Computed values

amorphous In-Ga mixed oxide with a molar In-to-Ga ratio of 3:1, O atom (neighbours Ga at 1.91 Å (which has 5 O), Ga at 1.92 Å (5 O), In at 2.13 Å (5 O); H at 2.28 Å; 2.28 Å from the defect) at interstitial H (charge -1; as H on metal; nearest metals In at 1.7 Å, Ga at 2.3 Å, In at 3.0 Å, Ga at 3.2 Å and Ga at 3.2 Å) / HSE06 on r²SCAN geometries (remark: such values missed their lab check; a learned potential made the glass; the structure isn't a minimum in HSE06; usually not the lowest form at this charge; includes a lasting rearrangement of the glass) / quadrupole coupling C_Q of ¹⁷O: 6.54 MHz / field-gradient asymmetry η: 0.28
reduced-density amorphous InGaZnO4 (ρ = 4.75 g cm⁻³), O atom (bonded to 1 In, 1 Ga and 1 Zn; 3.38 Å from the defect) at interstitial H (charge -1; as a hydroxyl; nearest metals Ga at 2.3 Å, Zn at 2.4 Å, In at 2.6 Å, Zn at 2.9 Å and In at 3.0 Å) / LAK on r²SCAN geometries (remark: such values missed their lab check; a learned potential made the glass; metals trap two of the electrons, and in HSE06 such forms are almost never as stable as charge +1) / quadrupole coupling C_Q of ¹⁷O: 5.25 MHz
amorphous 2:3:1 indium-gallium-zinc oxide, O atom (bonded to 2 In and 2 Ga; 2.82 Å from the defect) at interstitial H (charge -1; as a hydroxyl; nearest metals Ga at 2.4 Å, In at 2.6 Å, Ga at 2.6 Å, In at 3.0 Å and Zn at 3.1 Å) / HSE06 on r²SCAN geometries (remark: such values missed their lab check; a learned potential made the glass; metals trap two of the electrons, and in HSE06 such forms are almost never as stable as charge +1) / quadrupole coupling C_Q of ¹⁷O: 2.94 MHz
amorphous In-Ga-Zn oxide (In:Ga:Zn = 10:1:1), O atom (neighbours Zn at 1.96 Å (which has 5 O), In at 2.11 Å (6 O), In at 2.13 Å (3 O); 3.06 Å from the defect) at an O vacancy holding one H (charge -1; as H on metal; the missing O was bonded to 3 In and 1 Zn; nearest metals In at 1.7 Å, In at 2.0 Å, In at 2.3 Å, In at 3.5 Å and In at 3.9 Å) / LAK on r²SCAN geometries (remark: such values missed their lab check; a learned potential made the glass; it may ionize in a larger cell; metals trap two of the electrons, and in HSE06 such forms are almost never as stable as charge +1) / quadrupole coupling C_Q of ¹⁷O: 4.25 MHz / field-gradient asymmetry η: 0.86
amorphous In-Ga-Zn oxide (In:Ga:Zn = 2:1:3), O atom (of a hydroxyl; neighbours In at 2.12 Å (which has 5 O), Zn at 2.24 Å (5 O), In at 2.28 Å (6 O); H at 1.009 Å; 1.01 Å from the defect) at interstitial H (charge +1; as a hydroxyl; nearest metals Zn at 2.5 Å, In at 2.7 Å, In at 2.7 Å, In at 2.7 Å and Zn at 2.9 Å) / LAK on r²SCAN geometries (remark: such values missed their lab check; a learned potential made the glass; includes a lasting rearrangement of the glass; the sign means little, as η is near 1) / quadrupole coupling C_Q of ¹⁷O: -4.61 MHz / field-gradient asymmetry η: 0.73
amorphous In-Zn mixed oxide with a molar In-to-Zn ratio of 1:3, O atom (bonded to 1 In and 4 Zn; 3.11 Å from the defect) at an O vacancy holding one H (charge -1; as H on metal; the missing O was bonded to 1 In and 3 Zn; nearest metals Zn at 1.5 Å, Zn at 1.7 Å, Zn at 1.8 Å, Zn at 2.6 Å and Zn at 2.9 Å) / r2SCAN (remark: such values missed their lab check; a learned potential made the glass; metals trap two of the electrons, and in HSE06 such forms are almost never as stable as charge +1) / quadrupole coupling C_Q of ¹⁷O: 2.10 MHz / field-gradient asymmetry η: 0.62
amorphous In-Ga-Zn oxide (In:Ga:Zn = 2:2:1), O atom (bonded to 3 In and 1 Zn at 2.09 to 2.19 Å), defect-free, quenched sample 6 / HSE06 on r²SCAN geometries (remark: such values missed their lab check; a learned potential made the glass) / quadrupole coupling C_Q of ¹⁷O: 2.46 MHz
amorphous 3:1:2 indium-gallium-zinc oxide, O atom (bonded to 1 In and 2 Ga; to 2 In and 2 Ga without the defect; 2.95 Å from the defect) at interstitial H (charge +1; as a hydroxyl; nearest metals In at 2.5 Å, Zn at 2.5 Å, Zn at 2.5 Å, Ga at 2.7 Å and Ga at 3.0 Å) / LAK on r²SCAN geometries (remark: such values missed their lab check; a learned potential made the glass) / quadrupole coupling C_Q of ¹⁷O: 4.51 MHz